Computed values

| Crystal | Case | Theory | Remark | ⁶⁷Zn quadrupolar coupling constant C_Q [MHz] |
|---|---|---|---|---|
| low-density amorphous InGaZnO$_{4}$ (5.53 g/cm³) | Zn atom (bonded to 4 O at 1.92 to 2.04 Å), defect-free, quenched sample 2 | HSE06 on r2SCAN geometries | such values missed their lab check; a learned potential made the glass | 17.7 |